Simulation summary

At the GW (G0W0@PBE) level, tetragonal cesium mercury lead fluoride (Cs$_2$HgPbF$_6$) (space group P4/mmm) (1 + 1 superlattice) shows a calculated energy band gap of 2.89 eV.

At the TPSS level, ferroelectric LN (space group R3c) shows a calculated energy band gap of 3.61 eV. Experiment gives it an optical gap of 3.9 eV (single crystal).

At the r²SCAN level, rhombohedral sodium tantalum niobium oxide (Na$_2$TaNbO$_6$) (space group R3) shows a calculated energy band gap of 3.14 eV.

At the HSE06@PBE level, a sheet of MoTe2 (two layers, turned 180°, Te over a hollow) shows a calculated energy band gap of 1.49 eV.

According to SCAN, tetragonal CoNiSi$_2$Ge$_2$ (space group P4mm) (1 + 1 superlattice) has a calculated energy band gap of 0.00 eV.

At the HSE06 level, a freestanding sheet of WSSe shows a calculated energy band gap of 2.33 eV.

At the PBE0@PBE level, trigonal CdMgSSe (space group P3m1) shows a calculated energy band gap of 3.37 eV.

According to PBEsol, triclinic Ge$_2$SiCAs$_4$O$_2$ (space group P1) (1 + 1 superlattice) has a calculated energy band gap of 0.56 eV.

According to PBEsol, AlSbO3 (space group Pm-3m) has a calculated energy band gap of 1.09 eV.

At the HSE06 level, rhombohedral HgZnSSe (space group R3m) shows a calculated energy band gap of 1.24 eV.

At the PBE+D3(BJ) level, a freestanding sheet of tungsten disulphide (WS$_2$) shows a calculated energy band gap of 1.93 eV.

According to PBE+D3(BJ), a nanosheet of Zn2AsBr (bilayer, parallel stacking, Br over Zn) has a calculated energy band gap of 0.00 eV.